oxygen vacancy with 2 incorporated hydrogen atoms near the interface of amorphous HfO₂ on amorphous InGaZnO₄, within non-crystalline HfO₂, 5.7 Å from interface no. 1; DFT-r2SCAN (remark: one site in one model; a lower structure may be missing; the passivant doesn't stay bonded at the defect; includes a wider rearrangement of the stack; not checked against measurements); BE (positive if bound) vs. 2 separate interstitial H 5.6 Å into a-HfO₂, EF set at the a-InGaZnO₄ VBM: 0.11 eV; energy gained by binding 2 separate interstitial H atoms from 5.6 Å into a-HfO₂ (positive if bound), EF at the middle of the a-InGaZnO₄ band gap: 0.11 eV; dissociation energy into 2 separate interstitial H atoms 5.6 Å into amorphous HfO₂ (positive if bound), Fermi level at the conduction band minimum of amorphous InGaZnO₄: 0.11 eV